| Formula | Symmetry | System | Method | Remark | Nearest-neighbor W-Ge distance (charge state -1) [Å] | Δr(W) from the lattice site, q = -1 [Å] |
|---|---|---|---|---|---|---|
| diamond-cubic germanium | Fd-3m, no. 227 | substitutional tungsten (W_{Ge}) | r²SCAN | this charge state isn't settled | 2.43 | 0.01 |